Within ωB97M-V/C-PCM//B3LYP-D4, the aqueous reaction Si(OH)3(CH=CH2) + HF → CH2(=CH2) + SiF(OH)3 (undissociated molecules at 1 mol/L in pure water, no explicit solvent) (remark: checked against only a few measurements) is found to have a Gibbs energy of reaction at 25 °C of -141.1 kJ/mol.
Within ωB97M-V/SMD//B3LYP-D4, the aqueous reaction HF + GeF(OH)2(OSiH3) → SiH3(OH) + GeF2(OH)2 (undissociated molecules at 1 mol/L in pure water, no explicit solvent) (remark: checked against only a few measurements; the continuum hydrates HF too weakly) is found to have a Gibbs energy of reaction at 25 °C of -17.1 kJ/mol and an electronic energy of reaction of -13.1 kJ/mol.
Within LC-ωPBE-D3(BJ)/SMD//B3LYP-D4, the aqueous reaction H2O + SiCl(OSiH3)3 → SiH3(OH) + SiCl(OH)(OSiH3)2 (undissociated molecules at 1 mol/L in pure water, no explicit solvent) (remark: checked against only a few measurements) is found to have a Gibbs energy of reaction at 25 °C of 10.5 kJ/mol.
Within PBE0-D3(BJ)/SMD//B3LYP-D4, the transformation of HF plus Ge(OH)(GeH3)3 into H2O plus GeF(GeH3)3 under aqueous conditions (1 mol dm⁻³ in pure water, undissociated forms, no explicit solvent) (remark: checked against only a few measurements; the continuum hydrates HF too weakly) is found to have a Gibbs energy of reaction at 25 °C of -30.2 kJ/mol.
Within ωB97M-V/C-PCM//B3LYP-D4, the transformation of H3PO4 plus SiH3(NHSiH3) into SiH3(NH2) plus P(O)(OH)2(OSiH3) under aqueous conditions (1 mol dm⁻³ in pure water, undissociated forms, no explicit solvent) (remark: checked against only a few measurements) is found to have a Gibbs energy of reaction at 25 °C of -30.6 kJ/mol.
Within DLPNO-CCSD(T)/CBS//B3LYP-D4 plus ωB97M-V/SMD solvation, the transformation of HF plus Si(OH)2(OSiH3)(CH2SiH3) into SiH3(OH) plus SiF(OH)2(CH2SiH3) under aqueous conditions (1 mol dm⁻³ in pure water, undissociated forms, no explicit solvent) (remark: checked against only a few measurements; the continuum hydrates HF too weakly) is found to have a Gibbs energy of reaction at 25 °C of -30.5 kJ/mol.
the transformation of Br2 plus Ga(OH)2(SbH2)(H2O) into SbH2Br plus GaBr(OH)2(H2O) under aqueous conditions (1 mol dm⁻³ in pure water, undissociated forms, no explicit solvent) was studied in DLPNO-CCSD(T)/CBS//B3LYP-D4 plus ωB97M-V/SMD solvation (remark: checked against only a few measurements), where its Gibbs energy of reaction at 25 °C equals -254.2 kJ/mol.
Within ωB97M-V/SMD//B3LYP-D4, the transformation of SiF(NH2)2(NHSiH3) plus H2O2 into SiH3(NH2) plus SiF(NH2)2(OOH) under aqueous conditions (1 mol dm⁻³ in pure water, undissociated forms, no explicit solvent) (remark: checked against only a few measurements) is found to have a Gibbs energy of reaction at 25 °C of -17.9 kJ/mol and an electronic energy of reaction of -13.6 kJ/mol.
the aqueous reaction HF + Y(OH)2(OYCl2(H2O))(H2O) → YFCl2(H2O) + Y(OH)3(H2O) (undissociated molecules at 1 mol/L in pure water, no explicit solvent) was studied in ωB97M-V/SMD//B3LYP-D4 (remark: checked against only a few measurements; the continuum hydrates HF too weakly), where its Gibbs energy of reaction at 25 °C equals -24.8 kJ/mol and its electronic energy of reaction equals -4.2 kJ/mol.
the aqueous reaction HCl + SiF3(NHSiH3) → SiF3Cl + SiH3(NH2) (undissociated molecules at 1 mol/L in pure water, no explicit solvent) was studied in ωB97M-V/C-PCM//B3LYP-D4 (remark: checked against only a few measurements), where its Gibbs energy of reaction at 25 °C equals 1.1 kJ/mol.
Within ωB97M-V/C-PCM//B3LYP-D4, the aqueous reaction HCl + Si(NH2)4 → NH3 + SiCl(NH2)3 (undissociated molecules at 1 mol/L in pure water, no explicit solvent) (remark: checked against only a few measurements) is found to have a Gibbs energy of reaction at 25 °C of -54.1 kJ/mol.
the aqueous-phase reaction between H3PO4 and Si(OH)(SiH3)3 giving Si(SiH3)3(OP(O)(OH)2) and H2O (1 mol dm⁻³ in pure water, undissociated forms, no explicit solvent) was studied in DLPNO-CCSD(T)/CBS//B3LYP-D4 plus ωB97M-V/SMD solvation (remark: checked against only a few measurements), where its Gibbs energy of reaction at 25 °C equals -1.4 kJ/mol.